Simulation summary

MgAgSb (Cmcm) (compare: mixture) was studied in PBE against the same mixture, where its PBE energy relative to the mixture of competing phases equals 50 meV/atom. Within PBE against the same mixture, MgCoIO₆ (P312) (compare: mixture) is found to have a PBE energy relative to the mixture of competing phases of 5 meV/atom. Within PBE against the same mixture, RbScSiO₄ (I4̄) (compare: mixture) is found to have a PBE energy relative to the mixture of competing phases of -24 meV/atom. Within PBE against the same mixture, rhombohedral KAsF₆ (compare: mixture) is found to have a PBE energy relative to the mixture of competing phases of -208 meV/atom. Within PBE against the same mixture, Sc₃CNF₂ (P2₁/m) (compare: mixture) is found to have a PBE energy relative to the mixture of competing phases of 14 meV/atom. Within PBE against the same mixture, Ra(N3)2 (C2/c) (compare: mixture) is found to have a PBE energy relative to the mixture of competing phases of 60 meV/atom. Within PBE against the same mixture, CaFe2O4 (Fd-3m) (compare: mixture) is found to have a PBE energy relative to the mixture of competing phases of 126 meV/atom. Sr₂PdGe₂O₇ (C2/c) (compare: mixture) was studied in PBE against the same mixture, where its PBE energy relative to the mixture of competing phases equals 43 meV/atom. Within PBE against the same mixture, NaVWO₆ (P3) (compare: mixture) is found to have a PBE energy relative to the mixture of competing phases of 54 meV/atom. Within PBE against the same mixture, Ba3SrCuO5 (Cmcm) (compare: mixture) is found to have a PBE energy relative to the mixture of competing phases of 37 meV/atom. Na3ThCl7 (P63mc) (compare: mixture) was studied in PBE against the same mixture, where its PBE energy relative to the mixture of competing phases equals 29 meV/atom. LiNiPO4·3H2O (P3) (compare: mixture) was studied in PBE against the same mixture, where its PBE energy relative to the mixture of competing phases equals 34 meV/atom. Within PBE against the same mixture, YZr₃Si₄ (Pmma) (compare: mixture) is found to have a PBE energy relative to the mixture of competing phases of 32 meV/atom.